compound & symmetry & system & theory & result \\
\hline
cubic Y$_{4}$In$_{3}$Cu & No. 229 & - & PBEsol & formation energy -0.43 eV/atom \\
trigonal CoAl$_{2}$ & No. 164 & neutral Co-on-Al antisite defect, 27-site supercell & PBE & mean outward shift of the defect site's first shell of neighbours -0.059 Å; largest shift of a host atom 0.117 Å \\
AlInO3 & P63/mmc & - & r2SCAN & volume 10.9 Å³/atom \\
TiWO4 & P-421m & (001) surface, 11.6 Å film & LDA & surface energy 1.98 J/m2 \\
TiCrSe2 & P-3m1 & (10-10) surface, 9.5 Å film & PBE & work function 4.34 eV \\
α-PbO2-type GeO$_{2}$ (1 0 0) & - & d$_{slab}$ = 4.4 Å & PBE & ionization energy 8.05 eV \\
hexagonal Mn$_{3}$Ge (0001) & No. 194 & d$_{slab}$ = 8.2 Å & PBEsol & work function 4.74 eV \\
BaSrRu2O6 & Amm2 & neutral Ru interstitial, 30-atom cell, from the pure elements & PBEsol & formation energy 2.78 eV \\